Computed values

Calculations on Cd2MnNpO6 (R-3) with r2SCAN+U yield a calculated direct gap Eg^dir of 1.24 eV and a calculated band-gap energy (incl. SOC) of 0.99 eV.